Q: What does binary-encounter-Bethe (BEB) theory on G0W0 levels//ωB97X-D3(BJ) give for gaseous TiF4(OH2) (name: aquatetrafluorotitanium) (remark: not checked against measurements)?
A: The peak total electron-impact ionization cross section is 10.3 Å² and the electron energy at the peak of the ionization cross section is 112 eV.

Task: estimate the DFT (r2SCAN) result for palladium at the titanium position in Pb₂ZrTiO₆ (space group R3m).
Answer: distance from the Pd atom to its nearest neighbour, O (charge -4) 2.02 Å and displacement of the Pd atom from the lattice site (charge -4) 1.16 Å

Task: estimate the ωB97M-V//r²SCAN+rVV10 result for the reaction O-InEt2* + H2O → O-InEt(OH)* + C2H6 (co-reactant's ligand exchange; following O-H* + InEt3 → O-InEt2* + C2H6; the grafted In is bonded to one O and one OH of the surface) on hydroxylated wurtzite ZnO(0001) surface with a bridging OH density of 5.6 nm⁻² (surface supercell of 1.08 nm²) (remark: r2SCAN+rVV10 missed its lab check on barriers; a higher saddle may lie on the way; the barrier may be largely the molecule's release from another site; the polar slab has an unscreened field; the saddle covers only a later part of the step).
Answer: activation barrier (from the adsorbed state) 1.68 eV and transition-state energy (relative to the separated reactants) 0.37 eV

Task: estimate the transition-state theory on RPBE//r²SCAN+rVV10 result for the reaction O-H* + O-Ni(iPr-amd)* → (O)2Ni* + HiPr-amd (later ligand exchange; following O-H* + Ni(iPr-amd)2 → O-Ni(iPr-amd)* + HiPr-amd; the grafted Ni is bonded to one O of the surface; iPr-amd = N,N'-diisopropylacetamidinato) on a-SiO₂ with 4.1 OH/nm² (surface supercell of 1.45 nm²) (remark: r2SCAN+rVV10 missed its lab check on barriers; may be largely strain; one patch of a glass that a learned potential made; the products lie above the transition state).
Answer: log10 of the rate constant of crossing the barrier in s⁻¹ (100 °C) 5.9, log10 of the rate constant of crossing the barrier in s⁻¹ (200 °C) 7.3, log10 of the rate constant of crossing the barrier in s⁻¹ (300 °C) 8.2 and log10 of the rate constant of crossing the barrier in s⁻¹ (400 °C) 8.9

Task: estimate the DFT (r2SCAN) result for a Ga atom (neighbours O at 1.85, 1.89, 1.89 and 1.91 Å; nearest metal Ga at 2.95 Å) in amorphous multicomponent oxide with In, Ga and Zn cations in a mole ratio of 1:3:6 (defect-free quenched configuration #6) (remark: not checked against measurements; a learned potential made the glass).
Answer: initial-state Ga 1s binding-energy shift (relative to its element's mean in the defect-free film) 0.40 eV

Q: What does harmonic transition-state theory on r²SCAN+rVV10//rev-vdW-DF2 give for the reaction TaI5* → TaI4* + I* on Si-terminated TaSi2(10-12) precovered with 6.5 CH3 per nm² (1.53 nm² cell) (remark: the same calculation in rev-vdW-DF2 missed its lab check on clean surfaces' barriers; the surface itself rearranges; an adsorbed state may be short-lived; may be too fast, as any rise to the separated fragments isn't counted)?
A: The log10 of the forward rate constant in s⁻¹ (200 °C) is 10.5, the log10 of the forward rate constant in s⁻¹ (300 °C) is 10.8 and the log10 of the forward rate constant in s⁻¹ (400 °C) is 11.1.

Q: What does ωB97X-D3(BJ) give for an intermediate of the ligand exchange TaI₅ + Al(N(CH₃)₂)3 → Ta(N(CH₃)₂)I4 + Al(N(CH₃)₂)2I in the gas phase (singlet, with both the reactant and the product bonds)?
A: The entropy at 298 K and 1 bar relative to the separated reactants is -206.0 J/(mol K) and the total Hirshfeld charge on the first reactant's atoms is 0.12 e.

Q: What does r²SCAN+rVV10//rev-vdW-DF2 give for the dissociation of adsorbed MoO₂Br₂ into adsorbed MoO₂Br and Br on CO-precovered Mo(110) (10.7 CO per nm²) (A = 1.12 nm²) (remark: the same calculation in rev-vdW-DF2 missed its lab check on clean surfaces' barriers; the saddle has no imaginary mode on a rigid slab)?
A: The energy of the transition state less that on the clean surface, both relative to the gas is 4.29 eV.

Q: What does LAK on r²SCAN geometries give for the 12 Zn atoms in amorphous In-Zn oxide (In:Zn = 5:1) (defect-free, quenched sample 4) (remark: such values missed their lab check; a learned potential made the glass)?
A: The mean size of the quadrupole coupling C_Q of ⁶⁷Zn (over all) is 23.7 MHz, the mean size of the quadrupole coupling C_Q of ⁶⁷Zn (over the 8 bonded to 4 O) is 25.9 MHz and the mean size of the quadrupole coupling C_Q of ⁶⁷Zn (over the 4 bonded to 5 O) is 19.3 MHz.

Q: What does hybrid DFT (HSE06) give for vacancy-mediated scandium diffusion on the gallium sublattice in cubic GaP (path: the lowest for long-range travel, charge -3) (remark: not checked against measurements)?
A: The migration barrier is 2.15 eV.

Task: estimate the HSE06 ΔSCF on r²SCAN+rVV10 geometries result for a Co atom (bonded to 7 C, and to Si of the surface) of intact adsorbed CoCp(CO)2 on bare (0001) β-Si₃N₄ (at a coverage of 0.67/nm²) (remark: its lab check passed, but had no case like this; the surface is metastable, as it has a lower form; its calibration, in a metal, may not carry over; less sure for a transition metal in a compound).
Answer: core-level Co 2p3/2 binding energy (from the vacuum level of the adsorbate-free surface, calibrated to one measured line) 786.17 eV

Task: estimate the r²SCAN+rVV10 result for an adatom of Ni on free-standing monolayer MoS2 (2H) under 2% biaxial tension (remark: not checked against measurements).
Answer: formation energy when neutral (from fcc Ni) 1.49 eV

Task: estimate the RPBE at r²SCAN's lattice result for a defect pair of titanium at the hafnium position and the hydrogen interstitial in ferroelectric orthorhombic HfO₂ (defect charge -3, C1 point symmetry).
Answer: mean distance from H to 2 Hf neighbours (for the defect's H) 1.957 Å

Task: estimate the r²SCAN ΔSCF on r²SCAN+rVV10 geometries result for a Ru atom (in a molecule with no bond to the surface; bonded to 10 C) of intact adsorbed (2,4-dimethylpentadienyl)(ethylcyclopentadienyl)ruthenium on amorphous Al2O3 with 7.2 OH per nm² (coverage 0.90 per nm²) (remark: its lab check passed, but had no case like this; one small patch, and a learned potential made the glass; the surface is metastable, as it has a lower form; its calibration, in a metal, may not carry over; less sure for a transition metal in a compound).
Answer: core-level Ru 3d5/2 binding energy (from the vacuum level of the adsorbate-free surface, calibrated to one measured line) 285.41 eV

Task: estimate the rev-vdW-DF2 result for Ru(EtCp)2 on bare Rh(111) (coverage 1.01 × 10¹⁴ cm⁻², molecular state) (remark: the same calculation in r2SCAN+rVV10 missed its lab check; partly dissociated, with a bond stretched by over 18%).
Answer: adsorption energy (negative if bound) -2.37 eV

Task: estimate the DD-PBE0 on HSE06 geometries result for a defect pair of a tin substitutional and the chromium interstitial in diamond cubic Si (charge +1, spin 5/2, about C2v symmetry, nucleus: Cr with 9 Si at 2.48 to 2.78 Å and 1 Sn at 2.84 Å, part of the defect and with the most spin).
Answer: net spin on the atom (in its Voronoi cell) 3.716 electrons

Q: What does DFT (r2SCAN) give for a defect pair of nitrogen at the oxygen position and zirconium at the lanthanum position in hexagonal La₂O₃ (charge -2, at a 6-fold site of O, Cs symmetry, local vibrational mode: the only one, mainly a stretch of Zr-N) (remark: its lab check passed, but had no case like this)?
A: The isotope shift of the harmonic wavenumber (¹⁵N in place of ¹⁴N at the defect's N) is -4.5 cm-1.

Q: What does harmonic transition-state theory on r²SCAN+rVV10//rev-vdW-DF2 give for the reaction Ir(C2H4)2(acac)* → Ir(C2H4)2* + acac* on Ir(111) precovered with 5.6 NH per nm² (1.61 nm² cell, acac: acetylacetonate) (remark: the same calculation in rev-vdW-DF2 missed its lab check on clean surfaces' barriers; the layer has a lower arrangement that the search missed; the search may have missed a lower arrangement of the layer; may be too fast, as any rise to the separated fragments isn't counted)?
A: The log10 of the forward rate constant in s⁻¹ (200 °C) is 8.0, the log10 of the forward rate constant in s⁻¹ (300 °C) is 8.9, the log10 of the forward rate constant in s⁻¹ (400 °C) is 9.6 and the log10 of the reaction probability per collision from the gas (300 °C, if the layer doesn't block it) is 0.0.

Task: estimate the r²SCAN-D4/SMD//B3LYP-D4 result for the cleavage of the Zr–O bond by aqueous HF₂⁻ in the Zr(OH)₃-OZr(OH)₃ cluster model of ZrO₂ (2 additional explicit H₂O, etchant at 1 mol L⁻¹, path starting with binding of the new group at the metal center) (remark: this method missed its lab check; the change with temperature is unreliable; the metal has fewer neighbors than in many solids, so may react far more easily than its film; the metal may hold too few waters; ωB97M-V's barriers on metals are below measured ones; forms with a further bridge, which can be much lower, were left out).
Answer: log10 of the Eyring rate per bond in s⁻¹ (80 °C, 1 mol/L of etchant) 4.5

Task: estimate the DFT (r2SCAN) result for an O atom (bonded to 2 In and 2 Zn; 3.90 Å from the defect) at interstitial H (charge +1; as a hydroxyl; nearest metals Ga at 2.4 Å, Zn at 2.7 Å, In at 2.7 Å, Ga at 2.8 Å and In at 3.2 Å) in amorphous multicomponent oxide with In, Ga and Zn cations in a mole ratio of 3:2:1 (remark: not checked against measurements; a learned potential made the glass; without the cell's charged background, about 0.2 eV higher per unit of positive charge; with the core hole its sign may differ).
Answer: initial-state O 1s binding-energy shift (relative to its element's mean in the defect-free film) 0.18 eV and initial-state O 1s binding-energy shift (relative to the same atom without the defect) 0.14 eV

Q: What does DFT (r2SCAN) give for substitutional Cu on the Ga site at the Ga core of the undissociated 60° dislocation in GaAs (space group F-43m) (Burgers vector 1/2⟨110⟩, line along ⟨110⟩, glide plane (111), core structure: glide set, with a 5/7 ring and a single period, one defect per 16.0 Å of line)?
A: The distance from Cu to its nearest atom (at the core, charge 0) is 2.41 Å, the Löwdin charge of Cu (at the core, charge 0) is 0.79 e, the distance of its best site from the core's centre (charge 0) is 0.9 Å and the excess Voronoi volume of its best site in the clean core (charge 0) is 16.6 %.

Task: estimate the DFT (r2SCAN) result for a Ga atom (bonded to 5 O; to 4 O without the defect; 3.71 Å from the defect) at an O vacancy holding two H (charge +2; as one H on metal and a hydroxyl; the missing O was bonded to 2 Ga and 1 Zn; nearest metals Ga at 1.8 Å, Ga at 1.9 Å, Zn at 2.6 Å, Ga at 2.9 Å and Ga at 3.7 Å) in amorphous multicomponent oxide with In, Ga and Zn cations in a mole ratio of 1:4:1 (remark: such values missed their lab check; a learned potential made the glass).
Answer: quadrupole coupling C_Q of ⁷¹Ga 17.5 MHz and field-gradient asymmetry η 0.51

Task: estimate the DFT (r2SCAN) result for antipolar orthorhombic (Pbca) HfO2 with Y on 6.25% of the cation sites and Nb on 6.25% of the cation sites (clamped to the polar phase's (001) plane at +2% biaxial strain, in its own lowest orientation, one quasi-random Hf28Y2Nb2O64 cell) (remark: not checked against measurements).
Answer: energy relative to the polar Pca21 film -14.6 meV per formula unit

Task: estimate the LAK on r²SCAN geometries result for rutile GeO₂ (P42/mnm) with Hf/(Hf+Ge) = 6.25% (2.2×10²¹ cm⁻³) (periodically doped with neutral impurities, r2SCAN cell parameters from before doping, excluding SOC) (remark: not checked against measurements).
Answer: number of free carriers per dopant in the host's bands 0.00